Within HSE, a SnPd4Mg5(110) slab [No. 123] (6.6 Å thin film) (remark: doubtful: it includes the strain energy of another functional's geometry) is found to have a surface energy of 1.02 J/m^2.
an InCdLiSe3(010) slab [No. 8] (6.3 Å thin film) was studied in vdW-DF-C09 (remark: doubtful: it includes the strain energy of another functional's geometry), where its surface energy equals 0.55 J/m^2.
The (110) surface of Sr2Au2Bi [Cmmm] (13.5 Å film) was studied in WC (remark: doubtful: it includes the strain energy of another functional's geometry), where its surface energy equals 0.85 J/m^2.
Within vdW-DF3-opt1, a La3N2S(11-20) slab [No. 164] (5.7 Å thin film) (remark: doubtful: it includes the strain energy of another functional's geometry) is found to have a surface energy of 1.50 J/m^2.
Within LDA, a CuSr2Ba(11-20) slab [No. 166] (10.9 Å thin film) (remark: doubtful: it includes the strain energy of another functional's geometry) is found to have a surface energy of 0.51 J/m^2.
an In2Te(010) slab [No. 63] (6.5 Å thin film) was studied in r2SCAN+SOC, where its surface energy equals 0.30 J/m^2.
a NiPdCo(100) slab [No. 12] (5.3 Å thin film) was studied in GGA-PBEsol, where its surface energy equals 2.06 J/m^2.
Within MACE-MPA-0 (machine-learned potential), an In2AgPSe2(100) slab [No. 119] (4.2 Å thin film) is found to have a surface energy of 0.32 J/m^2.
The (110) surface of Mg2Zn3Ga4 [Fmmm] (8.8 Å film) was studied in r²SCAN (remark: doubtful: the cells may differ in a second way, such as a distortion that only some of them made, so their differences needn't come from the stated change), where its surface energy equals 0.67 J/m^2.
a CaGeO3(001) slab [No. 15] (5.4 Å thin film) was studied in GGA-PBEsol, where its surface energy equals 0.79 J/m^2.
Within LAK, the (110) surface of BSi2As [I-42d] (5.4 Å film) (remark: doubtful: it includes the strain energy of another functional's geometry) is found to have a surface energy of 1.63 J/m^2.
Within optB88-vdW, the (100) surface of BaZrIr [P4/nmm] (11.7 Å film) (remark: doubtful: it includes the strain energy of another functional's geometry) is found to have a surface energy of 1.14 J/m^2.